With r²SCAN, we obtain for Ba$_2$F$_8$Sn (No. 12) a gap slope with pressure of 12.1 meV/GPa, a calculated gap slope with log volume of -0.59 eV, a calculated least direct gap slope with log volume of -0.63 eV and a hydrostatic bulk modulus of 48.6 GPa.